Simulation summary

(101) Th2Ge surface (space group I4/mcm, No. 140), 11.6 Å slab
functional: DFT-r2SCAN
surface energy γ: 1.36 J/m2

(0001) Ga2ZnAu2 surface (space group P-3m1, No. 164), 15.8 Å slab
functional: DFT-PBEsol
surface energy γ: 0.71 J/m2

In4AlP4As (space group I-4m2), (100) surface, 4.1 Å film
functional: DFT-HSE06
remark: doubtful: it includes the strain energy of another functional's geometry
surface energy γ: 0.56 J/m2

(001) Pt2Ta surface (space group Cmcm, No. 63), 11.8 Å slab
functional: PET-MAD-S 1.6 (machine-learned potential)
surface energy γ: 1.88 J/m2

Na2MgSnSe4 (space group I-4), (100) surface, 17.2 Å film
functional: HISS
remark: doubtful: it includes the strain energy of another functional's geometry
surface energy γ: 0.35 J/m2

(100) Cu9Ag surface (space group Cmmm, No. 65), 3.6 Å slab
functional: DFT-HSE06
remark: doubtful: it includes the strain energy of another functional's geometry
surface energy γ: 1.31 J/m2

(11-20) AuAgCa2As2 surface (space group P-6m2, No. 187), 8.8 Å slab
functional: MS0
remark: doubtful: it includes the strain energy of another functional's geometry
surface energy γ: 0.88 J/m2

(110) GaCa2Sr surface (space group P4/mmm, No. 123), 7.9 Å slab
functional: DFT-PBEsol
surface energy γ: 0.52 J/m2